formula  symmetry  theory  remark  energy above this structure for a polymorph in space group Pm-3m [eV atom⁻¹]
scandium(III) fluoride (ScF3)  R-3c  rev-vdW-DF2  has imaginary modes  0.002
β1-NiZn  -  rev-vdW-DF2  -  0.016